[transition-state theory on r2SCAN+rVV10 (no better than guessing on published processes)] bare Cu(111) as against amorphous SiO2 with 4.1 × 10¹⁴ OH/cm², initial uptake of tetraisopropoxohafnium after the inhibitor butanethiol (100 Pa; a full layer wherever it stays), P_prec = 10 Pa (remark: this method missed its lab check on sticking probabilities; first steps on ideal surfaces, not a film's selectivity; one patch of a glass that a learned potential made; the limits are for a further step that takes 1 s or no time; the slab has a lower form; this approach missed its lab check on selectivity; uptake on Cu(111) is rough): lower bound on log10 of the ratio of uptake rates, Cu(111) to SiO2, at 150 °C = -43.6, lower bound on log10 of the ratio of uptake rates, Cu(111) to SiO2, at 250 °C = -36.8, upper bound of log_10(r_Cu(111)/r_SiO2), r = uptake rate, at 150 °C = -38.9, upper bound of log_10(r_Cu(111)/r_SiO2), r = uptake rate, at 250 °C = -33.0